Simulation summary

[MACE-MPA-0 (machine-learned potential)] Sn₂PbSrO₆ in I4̄2m, no. 121: volume = 14 Å³/atom